Simulation summary

1. MnVB6 [#8]: r²SCAN enthalpy of formation -0.34 eV atom⁻¹
2. La3Co2Ge4 [C2/m]: BEEF-vdW (remark: doubtful: it includes the strain energy of another functional's geometry) enthalpy of formation -0.63 eV atom⁻¹